Computed values

1. gaseous AsOF2, name: difluorooxoarsenic: ωB97M-V//ωB97X-D3(BJ) (remark: spin-contaminated) As 4s share of the orbital emptied by vertical ionization 29 %, F 2p share of the orbital emptied by vertical ionization 27 %, As 4p share of the orbital emptied by vertical ionization 25 %, O 2p share of the orbital emptied by vertical ionization 15 %, root-mean-square radius of the orbital emptied by vertical ionization 1.6 Å